DFT results

harmonic transition-state theory on r2SCAN+rVV10//rev-vdW-DF2 run on Ir(acac)(CO)2* = Ir(CO)2* + acac* on Ir(111) (B precoverage 23.0 nm⁻²), 1.61 nm² cell, acac: acetylacetonate (remark: the same calculation in rev-vdW-DF2 missed its lab check on clean surfaces' barriers; the layer has a lower arrangement that the search missed; the search may have missed a lower arrangement of the layer; DFT didn't follow the whole path; may be too fast, as any rise to the separated fragments isn't counted) finished: log10 of the rate constant of the forward reaction in s⁻¹ at 200 °C = 5.7, log10 of the rate constant of the forward reaction in s⁻¹ at 300 °C = 7.2, log10 of the rate constant of the forward reaction in s⁻¹ at 400 °C = 8.2, log10 of the reactive sticking coefficient at 300 °C = 0.0
harmonic transition-state theory on optB88-vdW//rev-vdW-DF2 run on RuCl2(CO)3* → RuCl2(CO)2* + CO* on Ru(0001) precovered with 11.8 Si atoms/nm², simulation cell of 1.02 nm² in the surface plane (remark: the same calculation in rev-vdW-DF2 missed its lab check on clean surfaces' barriers; the surface itself rearranges; an adsorbed state may be short-lived; it may split as it lands; the layer has a lower arrangement that the search missed; the barrier may be too high, as the path starts above the reactants' lowest state; the layer rearranges into a lower form than its reference; may be too fast, as any rise to the separated fragments isn't counted) finished: log10 of the rate constant of the forward reaction in s⁻¹ at 200 °C = 1.8, log10 of the rate constant of the forward reaction in s⁻¹ at 300 °C = 3.8, log10 of the rate constant of the forward reaction in s⁻¹ at 400 °C = 5.2
harmonic transition-state theory on optB88-vdW//rev-vdW-DF2 run on the reaction RhCl3* → RhCl2* + Cl* on Rh(111) precovered with 7.0 CH3 per nm², 1.01 nm² cell (remark: the same calculation in rev-vdW-DF2 missed its lab check on clean surfaces' barriers; the saddle has no imaginary mode on a rigid slab; may be too fast, as any rise to the separated fragments isn't counted) finished: log10 of the rate constant of the forward reaction in s⁻¹ at 200 °C = 6.0, log10 of the rate constant of the forward reaction in s⁻¹ at 300 °C = 7.0, log10 of the rate constant of the forward reaction in s⁻¹ at 400 °C = 7.8, log10(reaction probability per collision from the gas) at 300 °C, site blocking by the layer ignored = 0.0
harmonic transition-state theory on RPBE//rev-vdW-DF2 run on bond-breaking step MoO2F2* → MoO2F* + F* on boron-precovered molybdenum (110), 23.2 B nm⁻², simulation cell of 1.12 nm² in the surface plane (remark: the barrier may be far too high, as the path may not begin at the reactant's lowest pose; the barrier may be far too high, as the top wasn't joined to the reactant; no saddle, as the path falls straight to the products; may be too fast, as any rise to the separated fragments isn't counted) finished: log10 of the rate constant of the forward reaction in s⁻¹ at 200 °C = 7.8, log10 of the rate constant of the forward reaction in s⁻¹ at 300 °C = 8.6, log10 of the rate constant of the forward reaction in s⁻¹ at 400 °C = 9.2, log10 of the reactive sticking coefficient at 300 °C = -3.4